Q: What does r2SCAN give for a sheet of NbSn3S8?
A: The cell length a is 3.598 Å, the unit cell dimension b is 12.87 Å and the thickness excluding van der Waals radii is 3.024 Å.

Q: What does r2SCAN give for TaMn2Si(110) (Fm-3m) (4.1-Å-thick slab) (remark: doubtful: it includes the strain energy of another functional's geometry)?
A: The surface formation energy is 2.10 J/m².

Q: What does PET-OMat-S+D3(BJ) (machine-learned potential) give for BSi2P (I-42d)?
A: The ΔEf is -0.20 eV atom⁻¹.

Q: What does HSE06 give for Ta5Mo4Pt(110) (P4/mmm) (4.6-Å-thick slab)?
A: The DOS within ~0.2 eV of EF is 0.674 states/eV per atom.

Task: estimate the PBEsol result for Cd2GeSe4 (I-42m).
Answer: single-crystal elastic constant C33 38.30 GPa, single-crystal elastic constant C44 20.71 GPa, Hill-averaged Poisson ratio 0.301, polycrystalline longitudinal elastic wave velocity vl 2.966 km/s, transverse sound velocity vt of the polycrystalline aggregate 1.581 km/s and Debye temperature (elastic) 174.1 K

Q: What does LDA give for a neutral Te monovacancy (next to 3 Cd and 3 Sn) in Cd4SnS3Te2 (Cm) (30-site supercell, all Δμ = 0 relative to the elemental phases) (remark: doubtful: it includes the strain energy of another functional's geometry)?
A: The formation energy is 1.64 eV.

Task: estimate the WC result for a Mn-on-vanadium substitution in C15 TaV2 (1 out of 16) (remark: doubtful: it includes the strain energy of another functional's geometry).
Answer: substitution energy E_sub -1.09 eV

Task: estimate the BEEF-vdW result for the (11-20) surface of ThCd2 (P6/mmm) (10.0 Å film) (remark: doubtful: it includes the strain energy of another functional's geometry).
Answer: surface formation energy 0.89 J/m²

Q: What does r²SCAN+rVV10 give for C15 LaRh2 (Fd-3m) (remark: doubtful: the average over energy may be far from the value at the Fermi level itself, and can even change the other way)?
A: The DOS within ~0.4 eV of EF is 0.657 states/eV per atom.

Q: What does MACE-MPA-0 (machine-learned potential) give for a Te-on-P substitution (4-fold site) in MgP4 (P-1) (1 out of 24)?
A: The substitution energy E_sub is 0.81 eV.

Q: What does mTASK give for a sheet of Cu2CrS4 (P-42m) (1 monolayer)?
A: The IP is 5.52 eV.

Task: estimate the r²SCAN+SOC result for RuBiAs(010) (P2_1/c) (9.7-Å-thick slab).
Answer: DOS within ~0.2 eV of EF 0.450 states/eV per atom